DFT results

Q: What does HSE06 at r2SCAN's lattice give for C on O's site in HfO2 in Pca21 (charge -2, at a 4-fold site of O, C1 symmetry)?
A: The average distance between the defect C atom and 4 neighboring Hf atoms is 2.100 angstrom.